1. LaBiAl2O6 (P4/nbm): r²SCAN+rVV10 (remark: doubtful: it includes the strain energy of another functional's geometry) energy relative to the I-42m ordering 4.354 meV/atom